Calculated properties

## interstitial H near the HfSiO4/Si(001) interface, 7.9 Å into the Si from interface 2, the lower (001) face of Si against HfSiO4, bonded to 2 Si at charge +1, bonded to 1 Si at charge -1, Fermi level at the VBM of Si, against H2 molecules
HISS results
remark: one site in one model; not checked against measurements
formation energy (q = +1): 0.69 eV
formation energy (q = 0): 1.79 eV
formation energy (q = -1): 2.82 eV

## Cu (Fm-3m), solute Pt on the (100) surface, unreconstructed, with the step along [011], on the vicinal (9 -1 1) surface with terraces 11.4 Å wide, one Pt per 7.6 Å of step, with Pt in place of a step-edge Cu atom
DFT (PBEsol) results
height relative to the unrelaxed step edge: -0.01 Å
lateral offset from the unrelaxed step edge toward the lower terrace: -0.08 Å
shortest platinum-copper distance: 2.52 Å

## bare Co(0001) slab, surface Co atom (bonded to H and 9 Co; level with the adsorbate-free surface's top heavy atom; one of 2 alike) beside reacted SiH3Cl (split into ClH2Si (on Co) and H (on Co)), at a coverage of 1.19/nm²
r2SCAN+rVV10 results
remark: other products may be lower
d_Co-H: 1.76 Å
d_min(Co–Co): 2.41 Å
Co-Co bond length (max): 2.47 Å

## self-trapped holes (a peroxide at charge +2) in amorphous Ga-Zn oxide (Ga:Zn = 1:1), on atoms at most a few Å from an O site at the VB maximum, starting bond distances to Ga/Zn/Zn = 1.85/1.92/2.04 Å, EC − EF = 0, ref. perfect film
HSE06 (relaxed in HSE06) results
remark: a learned potential made the glass; not checked against measurements, and a related check on crystals missed; one site in one model
defect formation energy, q = +2: 4.15 eV

## HCO on EtCp-precovered Ru(10-15) (1.8 EtCp/nm²), lateral cell area: 1.69 nm²
optB88-vdW//rev-vdW-DF2 results
remark: the same calculation in rev-vdW-DF2 missed its lab check on clean surfaces; the clean surface's cell may differ in width
shift in adsorption energy vs. the clean surface (positive if weaker): 0.03 eV

## wurtzite GaN, Sn-on-Ga substitution complexed with a Cd-on-Ga substitution, charge +1, spin 1/2, about Cs symmetry, nucleus: Ga with 4 N at 1.93 to 1.95 Å, 1.95 Å from the atom with the most spin, mean of 2 alike
HSE06 hybrid DFT results
remark: the isotropic part lacks core polarization
gallium-69 hyperfine parameter along the principal axis of weakest coupling: -85.8 MHz
gallium-69 hyperfine parameter along the principal axis of second-strongest coupling: -89.5 MHz
⁶⁹Ga A-tensor eigenvalue of largest magnitude: -90.5 MHz

## AlHMe2 adsorbed on Si(111), with one H on each top Si atom, molecular adsorption, coverage 0.87 nm⁻²
HSE06-D3//r2SCAN+rVV10 results
remark: not checked against measurements; counts from the monomer, though the vapour can be largely dimers
adsorption energy (negative if bound): -0.59 eV

## GaSb (F-43m), C on Sb's site at the Ga core of the 90° Shockley partial, Burgers vector 1/6⟨112⟩, line along ⟨110⟩, glide plane (111), core structure: glide set, with the double-period reconstruction, one defect per 17.3 Å of line
HSE06 on r2SCAN geometries results
remark: not checked against measurements; an electronic state is unsure
lowest-formation-energy charge state in the dislocation core, EF at midgap: -1 e
most stable charge state in the bulk with the Fermi level at mid-gap: -1 e

## non-crystalline In–Ga–Zn oxide with [In]:[Ga]:[Zn] = 5:1:6, Zn atom (bonded to 5 O at 2.03 to 2.08 Å) (the lower in coupling of 2 such), quenched structure 5, no defects
HSE06 on r2SCAN geometries results
remark: such values missed their lab check; a learned potential made the glass
zinc-67 quadrupolar coupling C_Q: -10.2 MHz

## monoclinic ZrO2 (P21/c), Sr-on-Zr substitution complexed with a Si-on-Zr substitution, charge -2, C1 symmetry, local vibrational mode: the 2nd highest of 3, mainly a stretch of O-Si
r2SCAN meta-GGA results
remark: its lab check passed, but had no case like this; the structure may be metastable in r2SCAN
harmonic vibrational wavenumber: 920 1/cm
ω_harm (defect ²⁸Si → ³⁰Si): 911 1/cm
harmonic LVM frequency with one ¹⁶O located 1.63 Å from the defect Si replaced by ¹⁸O: 892 1/cm

## CuAu-I ordered In0.5Ga0.5As, Ta-on-Ga substitution, ordered alloy, lowest-energy configuration for each charge state
HSE06 hybrid DFT results
remark: not checked against measurements
double donor level (2+/1+) above Ev: 0.15 eV
rate of change with pressure of ET − EV for the (+2/+1) level: -25 meV/GPa
pressure coefficient of the (+2/+1) transition level relative to the conduction band, as depth below the CBM: 128 meV/GPa

## wurtzite BeO, O vacancy complexed with a F-on-O substitution, charge -1, atom: Be with 2 O at 1.80 Å and 4 Be at 2.11 to 2.21 Å, 1.1 Å from the defect
HSE06 ΔSCF on r2SCAN geometries results
remark: such values missed their lab check, which had only other elements
Be 1s core-electron binding energy shift (ΔCEBE) relative to the pristine lattice: -3.15 eV

## 4H-SiC, Ru-on-Si substitution, 4H polytype, charge +1, spin 1/2, on the hexagonal site of Si, about C1 symmetry, nucleus: C with 3 Si at 1.90 to 1.91 Å and 1 Ru at 1.95 Å, 1.95 Å from the atom with the most spin, mean of 3 alike
r2SCAN on HSE06 geometries results
remark: sensitive to the k-mesh; in a test radical the isotropic part was over 25% off the all-electron value
¹³C isotropic hyperfine parameter a_iso: -5.68 MHz
dipolar ¹³C hyperfine coupling constant T (A∥ = a_iso + 2T): 3.99 MHz

## amorphous ternary oxide containing indium and zinc in a mole ratio of 5 to 1, O atom (bonded to 3 In; 1.88 Å from the defect) at interstitial H (charge +1; as a hydroxyl; nearest metals In at 2.6 Å, In at 2.8 Å, In at 2.9 Å, In at 2.9 Å and In at 3.1 Å)
r2SCAN meta-GGA results
remark: such values missed their lab check; a learned potential made the glass
¹⁷O C_Q: 4.00 MHz
η (EFG): 0.34

## the aqueous conversion of [Mg(C2HO4)(H2O)4]⁺ (octahedral, singlet, ligand bound by 2 carboxyl O, protonated at carboxyl O) to [Mg(C2HO4)(H2O)5]⁺ (octahedral, singlet, ligand bound by 1 carboxyl O, protonated at carboxyl O), balanced by liquid water; ligand, in any protonation state: oxalate
ωB97M-V/SMD//B3LYP-D4 with 12 explicit outer waters and a learned potential's vibrations results
remark: not checked against measurements; unsure by about 10 kJ/mol
standard Gibbs free energy change at 25 °C: 6.0 kJ/mol

## the reaction Rh(Cp)* → Rh* + (Cp)* on Rh(100)
rev-vdW-DF2 results
remark: this method puts whole depositions too far uphill
reaction energy for separately adsorbed reactants and products: -0.43 eV

## wurtzite AlN(0001) film sandwiched between two Al(111) electrodes under short-circuit boundary conditions, 8 cation planes thick, fcc Al strained to fit the film, abrupt single-domain model, polarized from bottom to top, with one N vacancy in the layer of cation plane 7 from the bottom, one per 58 Å², neutral cell, planes counted from the interface that the polarization points away from
r2SCAN+rVV10 results
remark: not checked against measurements; an electrode reconstructed
local band energy relative to EF in cation plane 1, with the defect minus without: -0.13 eV
local band energy relative to EF in cation plane 2, with the defect minus without: -0.25 eV
local band energy relative to EF in cation plane 3, with the defect minus without: -0.38 eV
local band energy relative to EF in cation plane 4, with the defect minus without: -0.50 eV
local band energy relative to EF in cation plane 5, with the defect minus without: -0.64 eV
local band energy relative to EF in cation plane 6, with the defect minus without: -0.77 eV

## Hf-site-substituted SrHfO3 in the perovskite structure (1 Ce per 8 f.u.), SG P-1, relaxed to stress = 0, apc ≤ bpc ≤ cpc, 1 domain, 0 K, const. strain
DFT (PBEsol) results
remark: the same calculation in r2SCAN+rVV10 missed its lab check
static relative permittivity εr (lowest principal value): 28.3
middle eigenvalue of the static dielectric tensor: 29.3
largest principal zero-frequency dielectric constant: 36.8

## Sn-substituted Zn0.67Mg0.33O in the rocksalt structure (cation-site occupancy: 4.17% Sn, 4.17% compensating vacancies), no applied stress, one SQS realization with cell contents Zn28Mg16Sn2O48
DFT-LDA results
remark: not checked against measurements
a-axis length: 4.211 Å

## Ge(100)-(2×1) with mixed SH/H termination, one SH and one H on every dimer, all SH on a common side of the row, etch step (*Ge)2(*GeH)Ge(SH) + HF(g) + HF(g) → (*Ge)2GeF(SH) + *GeH2 + HF(g) (HF breaking the Ge-Ge dimer bond, with a second HF as the proton's relay), site Ge coordinated initially by S (2.26 Å) plus Ge (2.45, 2.46, 2.50 Å), 1.28 nm² surface cell
RPBE//r2SCAN+rVV10 results
remark: not checked against measurements
initial-state coadsorption energy E_coads for both molecules (negative values indicate binding): -0.23 eV
overall reaction energy, separated reactants to separated products: 0.22 eV
reaction energy from the separated reactants to the adsorbed products, before desorption: 0.07 eV
ΔE_des of the gaseous product: 0.14 eV

## Ir (Fm-3m), solute Ru on the (111) surface, Ru adsorbed at a terrace fcc site, one atom every 8.1 Å along the step direction, unreconstructed stepped (332) surface with 12.5 Å wide terraces separated by close-packed, {111}-microfaceted B steps
DFT (PBEsol) results
magnetic moment on the Ru atom: 1.0 μ_B

## sapphire (Al2O3), Hg-on-Al substitution, charge +2, spin 1/2, about C1 symmetry, nucleus: Hg with 6 O at 2.00 to 2.18 Å, part of the defect, 2.18 Å from the atom with the most spin
PBEsol on HSE06 geometries results
Voronoi atomic spin population ρ: 0.178 electrons

## single oxygen vacancy with an added NH unit near the amorphous HfO2/amorphous In2O3 heterointerface, d_int = 1.0 Å (in a-HfO2, from interface #1)
HISS results
remark: one site in one model; shallow levels aren't counted; the passivant doesn't stay bonded at the defect; the defect moves or rebonds away from this site; a nearby site is lower; a lower state of another sort isn't counted; includes a wider rearrangement of the stack; a more oxidized form may be more stable; its depth differs with its charge
equilibrium trap charge state with EF at Ev of a-In2O3: 6 e

## hydrogenated amorphous silicon carbonitride (SiCN:H) with 21% H (modelled as Si46N32C26H28), reaction Si-H + H2 → Si-H + H2 of one molecule with one Si-H bond, at one 1.46 Å bond picked for a low product, with the attacked Si bonded to 1 H, 2 N and 1 C, and the leaving H to 1 Si
rev-vdW-DF2 on r2SCAN+rVV10 geometries results
remark: not checked against measurements; the glass is a bond-switching model; this glass's gap and easiest reactions may be those of defects
relative energy ΔE of the reactant complex (free gas + empty glass = 0): -0.18 eV